Calculated properties

Compound, Space group, Case, Functional, (ρλ)_ab [10⁻¹⁶ Ω m²], ρλ along the c-axis [10⁻¹⁶ Ω m²]
tetragonal AuAg₂Zn, #123, cell parameters taken from AuCu₂Zn, r2SCAN, 8.087, 8.893